LDA (VWN) gives a sheet of MoReS4 in Pmmn (2 layers) a DOS within ~0.2 eV of EF of 0.455 states/eV per atom.

HSEsol gives a two-dimensional structure of ZrSnS4 in #12 (thickness 1 layer) a computed direct band gap of 1.692 eV.